DFT results

Calculations on a 4-atom Re cluster on β-Si3N4(10-10) with 4.5 NH2 and 4.5 NH per nm² (lowest form found, unreacted with the surface) with rev-vdW-DF2 (remark: the same calculation in r2SCAN+rVV10 missed its lab check; may include a change of the surface itself; rests on an intact structure that is metastable against reacting with the surface) yield a cluster binding energy per atom vs. separated adatoms on the surface (positive = bound) of 3.90 eV, an energy per atom relative to the bulk metal of 3.60 eV, an energy released per atom on forming the adsorbed cluster from free gas-phase atoms (positive if exothermic) of 4.49 eV and an energy to split into supported clusters of 2 and 2 atoms of 5.65 eV.

Calculations on an Ir atom occupying an In lattice site (Ir$_{In}$) in AlAs$_4$In$_3$ (No. 215) (atomically ordered alloy) with DD-RSH-CAM yield a ZPL position for electron capture by a center of charge +1 of 0.68 eV, a d$_{FC}$ (electron capture, initial charge state +1) of 0.21 eV, a mean phonon energy E$_{ph}$ for capture of an electron by the +1 charge state of 22 meV, a lower bound on the HR factor for electron capture at charge +1 of 9.4, a classical electron capture barrier ΔE$_b$ (initial charge +1) of 0.26 eV and a photoluminescence peak energy for radiative recombination of a conduction-band electron with the defect in charge state +1 of 0.47 eV.

Calculations on the reaction SiH4* → SiH3* + H* on Si-terminated NiSi2(111) precovered with 7.8 CO per nm² (1.15 nm² cell) with harmonic transition-state theory on r²SCAN+rVV10//rev-vdW-DF2 (remark: the same calculation in rev-vdW-DF2 missed its lab check on clean surfaces' barriers; the layer has a lower arrangement that the search missed; counts from the reactant's rearranged layer; the top may be too high, as its layer is in a higher form than the reactant's; the layer is metastable; only an estimate, as no saddle converged) yield a log10 γ (reaction probability per gas-phase collision with the surface, no blocking by the layer, 300 °C) of -6.3.

With LAK on r²SCAN geometries, we obtain for a Zn atom (bonded to 4 O; 3.52 Å from the defect) at interstitial H (charge +1; as a hydroxyl; nearest metals Zn at 2.5 Å, Zn at 2.5 Å, In at 2.6 Å, In at 2.7 Å and In at 2.8 Å) in amorphous multicomponent oxide with In, Ga and Zn cations in a mole ratio of 1:3:2 (remark: such values missed their lab check; a learned potential made the glass) a zinc-67 quadrupolar coupling C_Q of 35.4 MHz.

With r²SCAN ΔSCF, we obtain for a Ga atom (with a share of the trapped electrons; neighbours O at 1.91, 1.92, 2.10 and 2.17 Å; nearest metal Ga at 2.40 Å; 4.66 Å from the defect) at interstitial H (charge -1; as a hydroxyl; nearest metals Ga at 2.3 Å, Ga at 2.4 Å, Ga at 2.4 Å, Zn at 2.7 Å and Ga at 3.1 Å) in a-GaZnO (Ga:Zn = 5:1) (remark: not checked against measurements; a learned potential made the glass; metals trap two of the electrons; includes a lasting rearrangement of the glass; without the cell's charged background, about 0.2 eV higher per unit of positive charge) a ΔBE(Ga 2p) relative to the Ga mean in the defect-free film of -0.44 eV.

Calculations on Ca diffusing by the vacancy mechanism in hafnium(IV) carbide (HfC) (No. 225) (Hf sublattice, paired with V_Hf, rich limits at the elemental references or the onset of spontaneous vacancy formation, other compounds not considered) with optB86b-vdW on r²SCAN geometries (remark: the same calculation in r2SCAN missed its lab check; an upper bound; a lower path may be missing; diffusion in real samples may be far faster) yield an E$_a$ for diffusion, equilibrium c$_v$, Hf-rich of 11.89 eV and an E$_a$ for diffusion, equilibrium c$_v$, C-rich of 10.47 eV.

With r²SCAN+rVV10, we obtain for the ligand transfer F* + AlCl(CH3)2 → CH3* + AlFCl(CH3), which hands CH3 to a top Zr atom (originally bonded to 6 F) on ZrF$_4$ (β polymorph), ($\bar{1}$11) surface (A = 1.80 nm² per surface cell) (remark: not checked against measurements) an adsorption energy of the unreacted molecule (negative = exothermic) of -1.26 eV, a reaction energy ΔE = E(separated products) − E(separated reactants) of 0.49 eV, a reaction energy before product desorption, relative to the separated reactants of -1.32 eV and an energy to desorb the gaseous product of 1.81 eV.

Calculations on the first intermediate in the cleavage of the Ga–P bond of the GaP cluster model GaCl$_2$(H$_2$O)-PH$_2$ by HCl in aqueous solution (3 further explicit waters, etchant at 1 mol/L, its parts already together, a path on which the metal first binds the new group; at this point: with the bond whole and no new group other than water on the metal) with ωB97M-V/SMD//B3LYP-D4 yield a Ga–P(leaving group) Wiberg bond index of 0.59.

Calculations on In$_{i}$ migration in tantalum diboride (TaB$_2$) (No. 191) with optB86b-vdW on r²SCAN geometries (remark: not checked against measurements) yield an E$_m$ in the (001) plane of 2.24 eV, an upper bound on the 3D migration barrier of 4.92 eV, a solution energy at the highest saddle point, relative to bulk In of 14.54 eV, an energy of the true interstitial relative to the lowest-energy configuration, in which it occupies a host site of 0.54 eV and an interstitial migration energy E$_m$ along a path that never takes a substitutional site of 4.37 eV.

With rev-vdW-DF2, we obtain for a bilayer of GaSe-type Ga2SSe (Se-Ga-Ga-S from the bottom) on PtSe2 sliding from AbC AbbA to AbC BccB stacking (stacking listed bottom to top, anions in uppercase, layers strained to a common in-plane lattice constant) (remark: not checked against measurements) a cell parameter a of 3.702 Å, a change in the potential step ΔV = V(vacuum above) − V(vacuum below) of -87.8 mV and a switchable 2D polarization (half the absolute change in out-of-plane dipole moment per unit area) of 0.389 pC/m.

Calculations on polar orthorhombic (Pca21) ZrO2 with S on 1.56% of the anion sites (stress-free, Zr32O63S cell, single domain, axis 1 the long one and 3 along the polarization as counted from fluorite) with DFT (PBEsol) (remark: not checked against measurements) yield an elastic stiffness constant C$_{11}$ of 360 GPa, an elastic stiffness constant C$_{22}$ of 360 GPa, an elastic stiffness constant C$_{33}$ of 345 GPa, an elastic stiffness constant C$_{23}$ of 122 GPa, an elastic stiffness constant C$_{13}$ of 108 GPa and an elastic stiffness constant C$_{12}$ of 147 GPa.

With transition-state theory on RPBE//r²SCAN+rVV10, we obtain for the reaction O-H* + SiH2Me2 → O-SiHMe2* + H2 (first ligand exchange) on hydroxylated monoclinic HfO2(-111), with 2.3 terminal OH and 2.3 bridging OH per nm² (1.31 nm² cell) (remark: r2SCAN+rVV10 missed its lab check on barriers; a higher saddle may lie on the way; other bonds change too) a log10 of the number of barrier crossings per second per free site from the gas at 1 Torr and 100 °C of -17.0, a log10 of the number of barrier crossings per second per free site from the gas at 1 Torr and 200 °C of -13.3, a log10 of the number of barrier crossings per second per free site from the gas at 1 Torr and 300 °C of -10.8 and a log10 of the number of barrier crossings per second per free site from the gas at 1 Torr and 400 °C of -9.0.

With r²SCAN on r²SCAN+rVV10 geometries, we obtain for a surface Al atom (bonded to 3 O, and to N of the adsorbate; 0.4 Å above the adsorbate-free surface's top heavy atom; Al-O 1.72 to 1.73 Å, Al-adsorbate N 1.99 Å) beside intact adsorbed Ta(NMe2)5 on clean α-Al$_2$O$_3$(0001) (surface coverage 0.73 nm⁻²) (remark: partly dissociated, with a bond stretched by over 18%; at best metastable, as a reacted form is lower) a net Bader charge of the aluminum atom in the ground state of 2.46 e and a Bader charge on core-ionised Al, counting the hole's positive charge of 2.92 e.

Calculations on the removal of one surface atom as TiBr4(g) on HBr-adsorbed rutile TiO$_2$(110) (surface density 5.2 HBr nm⁻², no preadsorbed species) (A = 1.15 nm² per surface cell) with HSE06//r²SCAN+rVV10 (remark: not checked against measurements; a rebuilt layer, which a real surface needn't reach; an upper bound; sensitive to the slab's thickness) yield a ΔE$_{rem}$ (minimum over sites found, any ligands supplied by the surface) of 1.89 eV.

With HSE06 ΔSCF on r²SCAN+rVV10 geometries, we obtain for a surface Si atom (bonded to 3 O, and to O of the adsorbate; 2.4 Å below the adsorbate-free surface's top heavy atom) beside reacted O3 (turned into ClO3 (with Cl from the slab, on Si)) on Cl-covered α-cristobalite SiO$_2$(101) (Cl coverage = 4.9 nm⁻²) (surface coverage 0.61 nm⁻²) (remark: its lab check passed, but had no case like this; other products may be lower) a Si 2p3/2 BE (vs. E$_{vac}$ of the adsorbate-free surface, one-point calibration to experiment) of 109.03 eV and a Si 2p3/2 core-level shift with respect to the substrate line of -0.04 eV.

Calculations on a neutral P atom on As's site in clean GaAs(110), strained by −3.0% in its plane (1.27 nm² cell) with r²SCAN+rVV10 (remark: this method missed its lab check) yield an E$_{seg}$ (layer 6 → top layer), negative if favorable of 0.25 eV, a 6th-to-2nd-layer segregation energy, negative when segregation is favoured of 0.01 eV, a segregation energy from the sixth atomic layer to the third atomic layer, negative if favourable of 0.04 eV and a segregation energy from the sixth to the fourth atomic layer, negative if favourable of 0.00 eV.